We ran RPBE on RuAl (CsCl prototype), Σ5 (210)[001] symmetric tilt GB, P on Al site (area per solute atom of 1.19 nm²) (remark: not checked against measurements) and found that its segregation energy at the most stable site, relative to a substitutional site in bulk RuAl (negative = favorable segregation) is -0.80 eV.

We ran r²SCAN on Co-for-Al substitution at the coincidence-site-lattice interface of RuAl(110) with O-terminated α-quartz SiO2(0001) (on the most strongly compressed Al site, 1.26 nm²/solute, 10:6 matched surface cells, rotated 0°, SiO2 strained by 1.1%/-1%) (remark: not checked against measurements; an idealized interface, with no sites tried inside the SiO2; the partner has distorted; the host has moments that may be an artifact; the interface was relaxed in a higher electronic state) and found that its energy change on moving the solute from a substitutional site in bulk RuAl to the segregation site is 0.56 eV.

We ran PBEsol on Co substituting for Ru at the coincidence interface of RuAl(110) with N-terminated TiN(111) (one impurity atom per 1.64 nm², near-coincidence match of 13:21 surface cells, in-plane rotation 11.3°, misfit accommodated by straining TiN 1.7% and -1.2%) (remark: not checked against measurements; an idealized interface, with no sites tried inside the TiN) and found that its segregation energy at the most stable site, relative to a substitutional site in bulk RuAl (negative = favorable segregation) is -0.48 eV.

We ran r²SCAN on Ti_Ru substitutional defect at the coincidence-site interface of RuAl(110) and cubic (3C) SiC(111) with Si termination (solute occupying the most open Ru site, one per 1.64 nm², surface cells matched 13:20, rotated by 16.1°, SiC strained 0.8% and -1.3%) (remark: not checked against measurements; an idealized interface, with no sites tried inside the SiC; the host has moments that may be an artifact) and found that its energy change on moving the solute from a substitutional site in bulk RuAl to the segregation site is -0.06 eV.